Calculated properties

Formula & Theory & Remark & Result \\
\hline
loss of a C atom from CCHC(C)CHC* to the Ru(10-11) surface, leaving CCHCCHC* + C* & harmonic transition-state theory on rev-vdW-DF2 & this method missed its lab check on barriers & log10 of the forward rate constant in s⁻¹ at 200 °C -3.4; log10 of the forward rate constant in s⁻¹ at 300 °C -0.4; log10 of the forward rate constant in s⁻¹ at 400 °C 1.7; log10 of the reverse rate coefficient in s⁻¹ per surface site at 300 °C, for unit coverages of the reacting species -2.5 \\
the reaction MoCl4* + B* → MoCl3* + BCl* on Mo(110) & harmonic transition-state theory on r²SCAN+rVV10//rev-vdW-DF2 & the same calculation in rev-vdW-DF2 missed its lab check on barriers; further bonds break past the saddle & log10 of the forward rate constant in s⁻¹ at 200 °C, per site at unit coverages 1.6; log10 of the forward rate constant in s⁻¹ at 300 °C, per site at unit coverages 3.6; log10 of the forward rate constant in s⁻¹ at 400 °C, per site at unit coverages 5.0; log10 of the reverse rate coefficient in s⁻¹ per surface site at 300 °C, for unit coverages of the reacting species 12.5 \\
CCHCH$_{2}$CCCH$_{2}$CHC* + O* → CCHCH$_{2}$CCCHCHC* + OH* on Ir(211) & harmonic transition-state theory on r²SCAN+rVV10//rev-vdW-DF2 & the same calculation in rev-vdW-DF2 missed its lab check on barriers & log10 of the forward rate constant in s⁻¹ at 200 °C, per site at unit coverages 1.6; log10 of the forward rate constant in s⁻¹ at 300 °C, per site at unit coverages 3.6; log10 of the forward rate constant in s⁻¹ at 400 °C, per site at unit coverages 5.0; log10 of the reverse rate coefficient in s⁻¹ per surface site at 300 °C, for unit coverages of the reacting species -1.3 \\